Computed values

amorphous HfO2 with 6.7 OH per nm², reaction MoO2Cl2 → MoO2Cl* + Cl* at a full inhibitor layer of aniline (bound by aniline + OH* → C6H6N* + H2O; 4.2 per nm²), 1.19 nm² cell / rev-vdW-DF2//r2SCAN+rVV10 (remark: not checked against measurements; an unconfirmed saddle; one patch of a glass that a learned potential made) / E$_{TS}$ − E(separated reactants): 1.09 eV / activation energy from the adsorbed state: 1.44 eV / change in transition-state energy on inhibition, inhibited minus uninhibited, most favourable site on each surface: 2.44 eV